Computed values

1. WMg6 (Fm-3m): DFT-PBEsol ρ$_{calc}$ 3.628 g/cc, average nearest-neighbor distance 2.988 Å, unit-cell edge length a 8.451 Å, ⟨d⟩ from the Mg site to its 10 NNs 2.988 Å
2. tetragonal SrCu (I4/mmm): DFT-r2SCAN ρ$_{calc}$ 3.840 g/cc, average nearest-neighbor distance 2.738 Å, unit-cell edge length a 11.03 Å, lattice parameter c 4.301 Å, minimum pair distance r$_{min}$ around Cu sites 2.364 Å
3. PbHg2SeTe2 (I4/mmm): DFT-r2SCAN ρ$_{calc}$ 9.055 g/cc, average nearest-neighbor distance 3.008 Å, unit-cell edge length a 4.269 Å, lattice parameter c 18.97 Å, ⟨d⟩ from the Hg site to its 6 NNs 3.064 Å
4. CaMgPb2P4 (I-4): DFT-HSE06 ρ$_{calc}$ 4.402 g/cc, average nearest-neighbor distance 2.616 Å, unit-cell edge length a 6.214 Å, lattice parameter c 11.78 Å, ⟨d⟩ from the Pb site to its 4 NNs 2.604 Å